Calculated properties

A neutral Zr-on-Cu antisite in CsCuZrSe3 (Cmcm) (36-atom cell, from the pure elements) was studied in HSE06 (remark: doubtful: it includes the strain energy of another functional's geometry), where its formation energy E_f equals 0.09 eV.

A neutral He interstitial in LaSnBi2 (P4/mmm) (32-atom cell, from the pure elements) was studied in PBEsol, where its formation energy E_f equals 1.48 eV.

Within AM05, a neutral Bi interstitial in LiSrBi (Pnma) (24-atom cell, from the pure elements) is found to have a formation energy E_f of 2.48 eV.

A neutral Hg-on-Zn antisite defect (HgZn) (next to 3 S and 1 Te) in HgZn₃STe₃ (P3m1, trigonal) (32-atom cell, from the pure elements) was studied in r2SCAN+SOC (remark: doubtful: it includes the strain energy of another functional's geometry), where its formation energy E_f equals 0.67 eV.

Neutral B at an interstitial site (Bᵢ) in IrIn₅ (I4/mcm, tetragonal) (24-atom cell, Ir-rich) was studied in HSE06 (remark: doubtful: it includes the strain energy of another functional's geometry), where its formation energy E_f equals 1.94 eV.

A neutral Hf-on-Mn antisite defect (HfMn) in MnHfF₆ (Fm3̄m, cubic) (32-atom cell, from the pure elements) was studied in r²SCAN (remark: doubtful: the run may have ended in a false, metastable or unconverged electronic or spin state), where its formation energy E_f equals 1.96 eV.

Within LDA, a neutral O interstitial in HfZrGa2 (C2) (32-atom cell, from the pure elements) (remark: doubtful: it includes the strain energy of another functional's geometry) is found to have a formation energy E_f of -5.05 eV.

Within r2SCAN+SOC, a neutral Sc-on-Pt antisite defect (ScPt) (14-fold site) in Mg₂Sc₂Pt₃ (R3̄m, rhombohedral) (49-atom cell, from the pure elements) (remark: doubtful: it includes the strain energy of another functional's geometry) is found to have a formation energy E_f of 1.85 eV.

Within SOGGA11, a neutral missing Pd atom (VPd) (site 3 of 4) in ZrPd₉Sb₂ (P4/mmm, tetragonal) (24-atom cell, from the pure elements) is found to have a formation energy E_f of 1.02 eV.

Within LDA, a neutral Y-on-vanadium antisite defect (Y_V) in YVN₂ (P6₃/mmc, hexagonal) (32-atom cell, from the pure elements) (remark: doubtful: it includes the strain energy of another functional's geometry) is found to have a formation energy E_f of -0.16 eV.

A neutral Ge-on-P antisite defect (GeP) in AuGeP₂ (I4̄2d, tetragonal) (32-atom cell, from the pure elements) was studied in HSE06 (remark: doubtful: it includes the strain energy of another functional's geometry), where its formation energy E_f equals 0.13 eV.

Within BEEF-vdW, a neutral Au vacancy (next to 1 Co, 1 Cu and 6 Sn) in CoAu2Cu3Sn6 (P3m1) (36-atom cell, from the pure elements) (remark: doubtful: it includes the strain energy of another functional's geometry) is found to have a formation energy E_f of 0.66 eV.

Within PET-MAD-S 1.6 (machine-learned potential), a neutral Ba-on-Sr antisite defect (BaSr) in BaSr₂Ag₆ (P6/mmm, hexagonal) (27-atom cell, from the pure elements) is found to have a formation energy E_f of -0.06 eV.

A neutral N-on-C antisite in a sheet of CoC4N2H4Cl2 (26-atom cell, from the pure elements) was studied in PBEsol (remark: doubtful), where its formation energy E_f equals 0.87 eV.

Within LDA, a neutral missing Y atom (VY) in MgY₂Pd₃Al₄ (P4̄m2, tetragonal) (40-atom cell, from the pure elements) (remark: doubtful: it includes the strain energy of another functional's geometry) is found to have a formation energy E_f of 3.82 eV.

A neutral missing Ti atom (VTi) in TiNbZn₂ (P4/mmm, tetragonal) (32-atom cell, from the pure elements) was studied in r2SCAN+SOC (remark: doubtful: it includes the strain energy of another functional's geometry), where its formation energy E_f equals 2.65 eV.

A neutral Pd-on-Al antisite defect (PdAl) in Pd₄In₃Al (P4/mmm, tetragonal) (32-atom cell, from the pure elements) was studied in N12 (remark: doubtful: it includes the strain energy of another functional's geometry), where its formation energy E_f equals 1.11 eV.

A neutral Ca vacancy (next to 10 Ca and 2 Mg) in Ca5Mg (P-62m) (36-atom cell, Mg-rich) was studied in OFR2 (remark: doubtful: it includes the strain energy of another functional's geometry), where its formation energy E_f equals 1.06 eV.

Within r2SCAN+rVV10, a neutral missing Sc atom (VSc) in Mg₇Sc (I4/mmm, tetragonal) (72-atom cell, Mg-rich) is found to have a formation energy E_f of 1.29 eV.

Within PBEsol, a neutral P vacancy in CsCaP (P4/nmm) (48-atom cell, from the pure elements) is found to have a formation energy E_f of 3.68 eV.

Within r2SCAN+D3(BJ)+SOC, a neutral In interstitial in Sc3Ru2In3 (P31m) (24-atom cell, from the pure elements) (remark: doubtful: it includes the strain energy of another functional's geometry) is found to have a formation energy E_f of 1.28 eV.

Within rVV10, a neutral missing Ti atom (VTi) in TiPtS₃Se (Cm, monoclinic) (36-atom cell, from the pure elements) is found to have a formation energy E_f of 5.51 eV.

Within LDA, a neutral missing Si atom (VSi) (site 3 of 4) in Sn₂Si₂Ge₃ (P1, triclinic) (42-atom cell, from the pure elements) (remark: doubtful: it includes the strain energy of another functional's geometry) is found to have a formation energy E_f of 2.36 eV.

A neutral Co-on-Ti antisite defect (CoTi) (site 2 of 2) in Ti₂Mn₂Co₂GaAl (P4̄m2, tetragonal) (32-atom cell, from the pure elements) was studied in r2SCAN+rVV10 (remark: doubtful), where its formation energy E_f equals 0.67 eV.

A neutral P self-interstitial (Pᵢ) in Ga₅Al₂PAs₆ (I4̄m2, tetragonal) (28-atom cell, from the pure elements) was studied in r²SCAN, where its formation energy E_f equals 3.13 eV.

Within HSE06, neutral O at an interstitial site (Oᵢ) in NiAuZn₆ (P4/mmm, tetragonal) (32-atom cell, from the pure elements) (remark: doubtful: it includes the strain energy of another functional's geometry) is found to have a formation energy E_f of 0.83 eV.

Within PBEsol, a neutral missing S atom (VS) (site 4 of 6) in HgZnS₂ (Pm, monoclinic) (24-atom cell, from the pure elements) is found to have a formation energy E_f of 2.19 eV.

Within HSE06, a neutral B interstitial in Ga2Al2BAs5 (Cm) (30-atom cell, from the pure elements) (remark: doubtful: it includes the strain energy of another functional's geometry) is found to have a formation energy E_f of 2.07 eV.

Within PBEsol, a neutral Cd interstitial in MgCd2HgTe4 (I-42m) (40-atom cell, from the pure elements) is found to have a formation energy E_f of 1.61 eV.

Within r2SCAN+D3(BJ)-ATM, a neutral missing K atom (VK) in KC₂N₂I (C2/m, monoclinic) (24-atom cell, from the pure elements) is found to have a formation energy E_f of 5.64 eV.

A neutral missing La atom (VLa) in La₂Rh₃Al (R3̄m, rhombohedral) (24-atom cell, from the pure elements) was studied in PBEsol, where its formation energy E_f equals 2.25 eV.

A neutral missing Na atom (VNa) in Na₂PbGeSe₄ (Cm, monoclinic) (32-atom cell, from the pure elements) was studied in LDA (remark: doubtful), where its formation energy E_f equals 2.69 eV.